Calculated properties

Sc₂O₂Se (#139)
functional: rev-vdW-DF2
volume: 14.7 Å³/atom

Zn2SnGeS6 (R3)
functional: DFT (PBE)
volume: 19.7 Å³/atom

YSc4Ga2N7 (Cm)
functional: r2SCAN meta-GGA
volume: 11.7 Å³/atom

AuCuSn₈ (#21)
functional: DFT (PBEsol)
volume: 24.1 Å³/atom